splitting of chemisorbed C<sub>2</sub>H<sub>6</sub> into adsorbed C<sub>2</sub>H<sub>5</sub> and a hydrogen adatom on Al-terminated Ni<sub>2</sub>Al<sub>3</sub>(10-11) / r2SCAN+rVV10//rev-vdW-DF2 (remark: not checked against measurements) / ΔE of reaction with adsorbates at infinite separation: -0.51 eV
reaction CH3OH* → CH3* + OH* on Ru(10-15) precovered with 2.4 Me-amd per nm², 1.69 nm² cell, Me-amd: N,N'-dimethylacetamidinate / r2SCAN+rVV10//rev-vdW-DF2 (remark: not checked against measurements) / ΔE of reaction with adsorbates at infinite separation: -0.99 eV